Simulation summary

- monoclinic In2Zn4AsPN8 (Pm): r2SCANh (remark: doubtful: it includes the strain energy of another functional's geometry) energy of mixing from Zn2InPN4 and Zn2InAsN4 in the Pmn21 structure 4.625 meV/atom